crystal & symmetry & system & theory & remark & result \\
\hline
tetragonal Ba₅Mn₅O₁₃ & P4/m & - & PET-OMat-S (machine-learned potential) & - & GH 57.20 GPa; E_VRH 144.0 GPa; elastic stiffness constant C11 162.1 GPa; elastic stiffness constant C12 52.56 GPa; elastic stiffness constant C13 75.72 GPa; elastic stiffness constant C33 167.6 GPa \\
trigonal KTlBiH & P3m1 & cell parameters taken from KInBiH & r²SCAN & - & GH 11.06 GPa; E_VRH 28.17 GPa; elastic stiffness constant C11 54.31 GPa; elastic stiffness constant C12 23.90 GPa; elastic stiffness constant C13 11.20 GPa; elastic stiffness constant C33 18.64 GPa \\
hexagonal Pd₂BiTe & P6̄m2 & - & MACE-MPA-0 (machine-learned potential) & - & GH 22.78 GPa; E_VRH 62.54 GPa; elastic stiffness constant C11 110.0 GPa; elastic stiffness constant C12 74.39 GPa; elastic stiffness constant C13 60.74 GPa; elastic stiffness constant C33 124.2 GPa \\
YCr4Cu3O12 & Im-3 & - & SevenNet-l3i5 (machine-learned potential) & - & GH 75.91 GPa; E_VRH 201.5 GPa; elastic stiffness constant C11 295.2 GPa; elastic stiffness constant C12 144.1 GPa; elastic stiffness constant C44 76.14 GPa; νH 0.327 \\
atokite (Pd₃Sn) & - & - & WC & - & GH 63.36 GPa; E_VRH 169.2 GPa; elastic stiffness constant C11 232.5 GPa; elastic stiffness constant C12 140.0 GPa; elastic stiffness constant C44 78.24 GPa; νH 0.335 \\
hexagonal Ru₉Ni & P6̄m2 & - & PET-OMat-S (machine-learned potential) & - & GH 158.8 GPa; E_VRH 400.9 GPa; elastic stiffness constant C11 507.6 GPa; elastic stiffness constant C12 168.0 GPa; elastic stiffness constant C13 158.1 GPa; elastic stiffness constant C33 548.0 GPa \\
Cr2TiNbN4 & Cm & - & PET-OMat-S (machine-learned potential) & - & GH 128.1 GPa; E_VRH 324.1 GPa; νH 0.265; longitudinal wave speed cL in a polycrystal 7.832 km/s; speed of sound (shear waves, polycrystal) 4.431 km/s; θD from the mean sound velocity 691.1 K \\
tetragonal LiIn₃P₂Te₂ & P4̄m2 & - & N12 & - & GH 17.66 GPa; E_VRH 46.38 GPa; elastic stiffness constant C11 84.64 GPa; elastic stiffness constant C12 15.99 GPa; elastic stiffness constant C13 29.80 GPa \\
rhombohedral Sr₄N₂HCl & R3̄m & - & PET-OMAD-S (machine-learned potential) & - & GH 35.92 GPa; E_VRH 87.26 GPa; elastic stiffness constant C11 104.3 GPa; elastic stiffness constant C12 28.54 GPa; elastic stiffness constant C13 23.01 GPa; elastic stiffness constant C33 101.1 GPa \\
Mn2Fe2Ni3 & R3m & - & MEAM (force field) & - & GH 57.40 GPa; E_VRH 154.4 GPa; elastic stiffness constant C11 270.3 GPa; elastic stiffness constant C12 128.0 GPa; elastic stiffness constant C13 107.3 GPa; elastic stiffness constant C33 266.4 GPa \\
orthorhombic LiZn₂ScO₄ & Aem2 & - & rigid-ion Morse (force field) & doubtful: it relaxed to a cell whose proportions differ from the given one's by over 8% & GH 24.22 GPa; E_VRH 66.91 GPa; ω_max(Γ) of the simulation cell 764.3 1/cm; energy per atom referenced to the I4̄2m atomic arrangement 9.384 meV per atom; νH 0.381; longitudinal wave speed cL in a polycrystal 5.463 km/s \\
monoclinic LaHf₅N₄ & C2/m & - & PET-OMat-S (machine-learned potential) & - & GH 81.58 GPa; E_VRH 210.7 GPa; νH 0.291; longitudinal wave speed cL in a polycrystal 4.864 km/s; speed of sound (shear waves, polycrystal) 2.638 km/s; θD from the mean sound velocity 352.2 K \\
AuPbSb & F-43m & - & PET-OMat-S (machine-learned potential) & - & GH 7.11 GPa; E_VRH 20.46 GPa; elastic stiffness constant C11 82.72 GPa; elastic stiffness constant C12 41.89 GPa; elastic stiffness constant C44 2.85 GPa; νH 0.439 \\
tetragonal Ga₅N₂P₂Sb & I4̄m2 & - & PET-OMat-S (machine-learned potential) & - & GH 40.77 GPa; E_VRH 105.0 GPa; elastic stiffness constant C11 138.9 GPa; elastic stiffness constant C12 56.59 GPa; elastic stiffness constant C13 58.48 GPa; elastic stiffness constant C33 118.5 GPa \\
HfCo4Al5 & P4/mmm & - & MACE-MPA-0 (machine-learned potential) & - & GH 102.1 GPa; E_VRH 256.0 GPa; elastic stiffness constant C11 272.9 GPa; elastic stiffness constant C12 122.9 GPa; elastic stiffness constant C13 123.0 GPa; elastic stiffness constant C33 276.9 GPa \\
tetragonal NbPt₅Cu₂ & I4/mmm & - & PET-OMAD-S (machine-learned potential) & - & GH 89.72 GPa; E_VRH 237.2 GPa; elastic stiffness constant C11 326.7 GPa; elastic stiffness constant C12 165.4 GPa; elastic stiffness constant C13 185.2 GPa; elastic stiffness constant C33 273.2 GPa \\
monoclinic RhGeS & P2₁/c & - & PET-MAD-S 1.6 (machine-learned potential) & - & GH 79.01 GPa; E_VRH 196.4 GPa; νH 0.243; longitudinal wave speed cL in a polycrystal 5.798 km/s; speed of sound (shear waves, polycrystal) 3.378 km/s; θD from the mean sound velocity 437.4 K \\
orthorhombic CdPb₃SSe₃ & Immm & Imm2-ordered, unlike-pair fraction 42% & SevenNet-l3i5 (machine-learned potential) & - & GH 17.41 GPa; E_VRH 44.85 GPa; ω_max(Γ) of the simulation cell 193.2 1/cm; energy per atom referenced to the Amm2 atomic arrangement 1.897 meV per atom; νH 0.288; longitudinal wave speed cL in a polycrystal 2.799 km/s \\
rhombohedral CaHgPH & R3̄m & - & MACE-MPA-0+D3(BJ) (machine-learned potential) & - & GH 34.67 GPa; E_VRH 85.10 GPa; elastic stiffness constant C11 105.9 GPa; elastic stiffness constant C12 45.54 GPa; elastic stiffness constant C13 21.77 GPa; elastic stiffness constant C33 86.25 GPa \\
rhombohedral La₂PbI₂ & R3̄m & - & rev-vdW-DF2 & - & GH 11.56 GPa; E_VRH 29.34 GPa; elastic stiffness constant C11 48.45 GPa; elastic stiffness constant C12 14.64 GPa; elastic stiffness constant C13 12.03 GPa \\
monoclinic LaPdAl & C2/m & - & MACE-MPA-0 (machine-learned potential) & - & GH 20.83 GPa; E_VRH 55.72 GPa; νH 0.337; longitudinal wave speed cL in a polycrystal 3.650 km/s; speed of sound (shear waves, polycrystal) 1.808 km/s; θD from the mean sound velocity 210.5 K \\
monoclinic MgAgGaTe₃ & Cm & - & PET-MAD-S 1.6 (machine-learned potential) & - & GH 14.65 GPa; E_VRH 39.30 GPa; νH 0.341; longitudinal wave speed cL in a polycrystal 3.454 km/s; speed of sound (shear waves, polycrystal) 1.696 km/s; θD from the mean sound velocity 179.0 K \\
orthorhombic Co₅CuAg₆ & Cmmm & - & EAM (force field) & - & GH 49.43 GPa; E_VRH 133.4 GPa; νH 0.350; longitudinal wave speed cL in a polycrystal 4.701 km/s; speed of sound (shear waves, polycrystal) 2.261 km/s; θD from the mean sound velocity 311.1 K \\
orthorhombic SrGaBO₄ & Pnma & - & MACE-MPA-0 (machine-learned potential) & - & GH 51.63 GPa; E_VRH 134.1 GPa; νH 0.299; longitudinal wave speed cL in a polycrystal 6.277 km/s; speed of sound (shear waves, polycrystal) 3.362 km/s; θD from the mean sound velocity 487.5 K \\